DFT results

Task: estimate the r²SCAN result for Ru$_{2}$GdBa$_{3}$O$_{9}$ (P6$_{3}$/mmc).
Answer: calculated band gap 0.54 eV